Computed values

Within HSE06 ΔSCF on r2SCAN geometries, a Zn atom (neighbours O at 1.94, 1.96 and 2.03 Å; H at 1.66 Å; nearest metal Zn at 2.95 Å; 1.66 Å from the defect) at an O vacancy holding one H (charge +1; as H on metal; the missing O was bonded to 4 Zn; nearest metals Zn at 1.8 Å, Zn at 1.8 Å, Zn at 2.0 Å, Zn at 2.4 Å and Zn at 3.1 Å) in amorphous oxide of In and Zn in the atomic ratio 1:2 (remark: not checked against measurements; a learned potential made the glass; without the cell's charged background, about 0.2 eV higher per unit of positive charge) is found to have a ΔEB(Zn 2p) with respect to the pristine-film Zn average of 0.31 eV.

A Zn atom (neighbours O at 1.92, 2.03 and 2.07 Å; H at 1.60 Å; nearest metal Zn at 2.56 Å; 1.6 Å from the defect) at interstitial H (charge -1; as H on metal; nearest metals Zn at 1.6 Å, Zn at 1.8 Å, Ga at 2.9 Å, Zn at 3.2 Å and Zn at 3.3 Å) in amorphous oxide of Ga and Zn in the atomic ratio 1:1 was studied in LAK ΔSCF on r2SCAN geometries (remark: not checked against measurements; a learned potential made the glass; usually not the lowest form at this charge; without the cell's charged background, about 0.2 eV higher per unit of positive charge), where its ΔEB(Zn 2p) with respect to the pristine-film Zn average equals 0.01 eV.

Within r2SCAN ΔSCF, a Zn atom (with a share of the trapped electrons; neighbours O at 1.99, 2.00 and 2.19 Å; nearest metal Ga at 2.44 Å; 1.75 Å from the defect) at an O vacancy (charge 0; the missing O was bonded to 1 Ga and 3 Zn; nearest metals Ga at 1.6 Å, Zn at 1.7 Å, Zn at 2.6 Å, Zn at 2.8 Å and Ga at 3.2 Å) in amorphous oxide of Ga and Zn in the atomic ratio 1:5 (remark: not checked against measurements; a learned potential made the glass) is found to have a ΔEB(Zn 2p) with respect to the pristine-film Zn average of 0.10 eV.